Computed values

SevenNet-0 (machine-learned potential) predicts that In2Ga2AsSb3 in #25 has an atomic volume of 31.5 Å³/atom.